Simulation summary

- Ag2AuSbTe3 in #9: r²SCAN+rVV10 B0 36 GPa
- ordered CsGa0.5Al0.5H2 in #11: r2SCAN volumetric mass density 3.28 g/cm³, energy relative to competing phases 23 meV/atom, E_coh per atom 2.43 eV per atom
- V2IrB6 in #187: PBE heat of formation -0.48 eV per atom
- RbPaS3 in #62: HSE06 theoretical band gap 2.71 eV
- MnPd2F6 in #136: r2SCAN (remark: the magnetic order is undecided) maximum local moment m_max 4.00 μ_B, μ_0M_s 0.10 T, energy gain of the FM state over the most stable alternative spin configuration -132 meV per magnetic atom
- CsNaGeF6 in #216: HSE06 theoretical direct band gap 8.40 eV
- LiFeF4 in #14: r2SCAN maximum local moment m_max 3.95 μ_B, μ_0M_s 0.00 T, energy gain of the FM state over the most stable alternative spin configuration -82 meV per magnetic atom
- CsZnAs in P63/mmc: r²SCAN+rVV10 heat of formation -0.57 eV per atom